DFT results

HSE06 predicts that an adatom of F on free-standing monolayer 2H-MoS2 (remark: such sites, shapes and spins missed their lab check) has a F height above the top atomic layer in charge state 0 of 1.65 angstrom, a Bader net charge on fluorine in charge state 0 of -0.56 e, a total spin magnetisation (q = -1) of 0.0 μ_B, a separation between the F atom and its closest neighbour, S, for q = -1 of 2.46 angstrom, a F height above the top atomic layer in charge state -1 of 1.69 angstrom and a Bader net charge on fluorine in charge state -1 of -0.75 e. HSE06 predicts that an adatom of F on the Se face on free-standing monolayer MoSSe (Janus 2H) (remark: such sites, shapes and spins missed their lab check) has a F height above the top atomic layer in charge state 0 of 1.74 angstrom, a Bader net charge on fluorine in charge state 0 of -0.60 e, a total spin magnetisation (q = -1) of 0.0 μ_B, a separation between the F atom and its closest neighbour, Se, for q = -1 of 2.52 angstrom, a F height above the top atomic layer in charge state -1 of 1.73 angstrom and a Bader net charge on fluorine in charge state -1 of -0.78 e.